Simulation summary

r2SCAN+D4 run on LiGeI3 [Cm] finished: density = 4.00 g/cm³, energy above competing phases = 66 meV/atom
PBE run on Al1 P1 V6 [F4_132] finished: density = 5.75 g/cm³, energy above competing phases = 16 meV/atom, cohesive energy = 5.30 eV/atom, states at Fermi level = 1.45 per eV per atom
r²SCAN run on Be2 Mg1 P2 [P-3m1] finished: density = 2.43 g/cm³, cohesive energy = 3.79 eV/atom
PBE run on As1 Ba1 Na1 [P-62m] finished: density = 4.24 g/cm³, energy above competing phases = -79 meV/atom, cohesive energy = 2.86 eV/atom
r²SCAN run on Cr3 Rb2 S4 [Cm] finished: density = 3.32 g/cm³, energy above competing phases = -5 meV/atom, cohesive energy = 3.73 eV/atom
r2SCAN+U run on B2 Mn1 O4 [C2] finished: density = 3.98 g/cm³
r²SCAN run on osmium monoboride [I4/mmm] finished: density = 13.80 g/cm³, energy above competing phases = 747 meV/atom, cohesive energy = 6.67 eV/atom, states at Fermi level = 0.57 per eV per atom
r2SCAN+rVV10 run on germanium oxide [P4_12_12] finished: density = 4.14 g/cm³, energy above competing phases = 123 meV/atom, cohesive energy = 5.03 eV/atom [lab value: GeO2 (amorphous): density 3.647 g/cm³; GeO2 (phase not stated): cohesive energy 5.01 eV per atom (heats of formation)]